crystal	space group	experimental value	method	result
TiNb2Al	P4/mmm	-	PET-OMAD-S (machine-learned potential)	mean atomic volume 16.8 Å^3/atom
wurtzite ZnO	P63mc, #186	band gap = 3.37 eV (300 K)	DFT-LDA	computed band gap 0.73 eV